First-principles data

| Crystal | Symmetry | Case | Theory | Remark | Result |
|---|---|---|---|---|---|
| a-InGaZnO4 cooled at a rate of 270 × 10¹² K/s | - | In atom (with a share of the trapped electrons; neighbours O at 2.22, 2.32 and 2.34 Å; nearest metal Zn at 2.77 Å; 4.44 Å from the defect) at interstitial H (charge -1; as a hydroxyl; nearest metals Ga at 2.4 Å, In at 2.5 Å, Zn at 2.5 Å, In at 2.8 Å and In at 2.8 Å) | r²SCAN ΔSCF | not checked against measurements; a learned potential made the glass; metals trap two of the electrons, and in HSE06 such forms are almost never as stable as charge +1; includes a lasting rearrangement of the glass; without the cell's charged background, about 0.2 eV higher per unit of positive charge | In 3d core-level binding energy shift relative to the In average in the defect-free film -0.18 eV |
| a-In-Zn-O (cation ratio In:Zn = 2:1) | - | In atom (neighbours O at 2.05, 2.08, 2.16, 2.17 and 2.28 Å; nearest metal Zn at 3.07 Å; 2.37 Å from the defect) at interstitial H (charge +1; as a hydroxyl; nearest metals In at 2.4 Å, In at 2.7 Å, In at 2.8 Å, In at 2.9 Å and In at 3.3 Å) | HSE06 ΔSCF on r²SCAN geometries | not checked against measurements; a learned potential made the glass; without the cell's charged background, about 0.2 eV higher per unit of positive charge | In 3d core-level binding energy shift relative to the In average in the defect-free film 0.22 eV |
| bixbyite In2O3 | Ia-3 | C on O's site, charge +4, atom: In with 4 O at 2.06 to 2.18 Å and 1 C at 2.28 Å, 2.3 Å from the defect | r²SCAN ΔSCF | such values missed their lab check, which had only other elements; metastable, as the same atoms form a lower defect | In 3d BE shift referenced to the same crystallographic site in the pristine host 1.76 eV; In 3d core-level binding energy shift relative to the average over In sites in the perfect crystal 1.72 eV; In 3d initial-state CLS vs. the equivalent site in defect-free bulk 1.90 eV; ΔEB(In 3d) due to final-state effects (vs. the same site in the pristine host) -0.14 eV |
| a-In-Ga-O (cation ratio In:Ga = 3:1) | - | In atom (with a share of the trapped electrons; neighbours O at 2.15, 2.18, 2.21 and 2.29 Å; nearest metal In at 3.12 Å; 3.82 Å from the defect) at interstitial H (charge -1; as a hydroxyl; nearest metals In at 2.6 Å, In at 2.6 Å, In at 3.2 Å, Ga at 3.2 Å and In at 3.3 Å) | r²SCAN ΔSCF | not checked against measurements; a learned potential made the glass; it may ionize in a larger cell; metals trap two of the electrons, and in HSE06 such forms are almost never as stable as charge +1; without the cell's charged background, about 0.2 eV higher per unit of positive charge | In 3d core-level binding energy shift relative to the In average in the defect-free film -0.26 eV |
| amorphous indium gallium zinc oxide with an atomic ratio of In:Ga:Zn = 1:1:4 | - | In atom (with a share of the trapped electrons; neighbours O at 2.08, 2.18, 2.20 and 2.32 Å; nearest metal Zn at 3.10 Å; 3.29 Å from the defect) at an O vacancy holding one H (charge -1; as H on metal; the missing O was bonded to 4 Zn; nearest metals Zn at 1.9 Å, Zn at 2.1 Å, Zn at 2.1 Å, Zn at 2.8 Å and Zn at 3.0 Å) | LAK ΔSCF on r²SCAN geometries | not checked against measurements; a learned potential made the glass; it may ionize in a larger cell; metals trap two of the electrons, and in HSE06 such forms are almost never as stable as charge +1; without the cell's charged background, about 0.2 eV higher per unit of positive charge | In 3d core-level binding energy shift relative to the In average in the defect-free film -0.56 eV |
| amorphous indium gallium zinc oxide with an atomic ratio of In:Ga:Zn = 1:4:1 | - | In atom (with a share of the trapped electrons; neighbours O at 2.13, 2.18, 2.20 and 2.26 Å; nearest metal Ga at 2.65 Å; 4.54 Å from the defect) at interstitial H (charge -1; as a hydroxyl; nearest metals Ga at 2.4 Å, In at 2.4 Å, Ga at 2.6 Å, Ga at 2.7 Å and Ga at 3.3 Å) | r²SCAN ΔSCF | not checked against measurements; a learned potential made the glass; metals trap two of the electrons, and in HSE06 such forms are almost never as stable as charge +1; includes a lasting rearrangement of the glass; without the cell's charged background, about 0.2 eV higher per unit of positive charge | In 3d core-level binding energy shift relative to the In average in the defect-free film -0.58 eV |
| amorphous indium gallium zinc oxide with an atomic ratio of In:Ga:Zn = 4:1:1 | - | In atom (neighbours O at 2.14, 2.18, 2.18, 2.24 and 2.36 Å; H at 1.89 Å; nearest metal Zn at 3.14 Å; 1.89 Å from the defect) at interstitial H (charge -1; as H on metal; nearest metals In at 1.9 Å, Zn at 2.0 Å, In at 2.0 Å, Ga at 3.2 Å and In at 3.5 Å) | r²SCAN ΔSCF | not checked against measurements; a learned potential made the glass; usually not the lowest form at this charge; without the cell's charged background, about 0.2 eV higher per unit of positive charge | In 3d core-level binding energy shift relative to the In average in the defect-free film -0.16 eV |
| amorphous indium gallium zinc oxide with an atomic ratio of In:Ga:Zn = 3:1:2 | - | In atom (with a share of the trapped electrons; neighbours O at 2.08, 2.09, 2.14 and 2.14 Å; H at 1.98 Å; nearest metal Zn at 3.11 Å; 1.98 Å from the defect) at an O vacancy holding one H (charge -1; as H on metal; the missing O was bonded to 3 In and 1 Zn; nearest metals In at 1.7 Å, In at 2.1 Å, In at 2.5 Å, In at 2.7 Å and Zn at 3.7 Å) | HSE06 ΔSCF on r²SCAN geometries | not checked against measurements; a learned potential made the glass; it may ionize in a larger cell; metals trap two of the electrons, and in HSE06 such forms are almost never as stable as charge +1; without the cell's charged background, about 0.2 eV higher per unit of positive charge | In 3d core-level binding energy shift relative to the In average in the defect-free film -0.46 eV |